Simulation summary

[DFT-r2SCAN] wurtzite AlP (space group P63mc), (11-20) surface, 15.4 Å film: electron affinity (EA) = 3.70 eV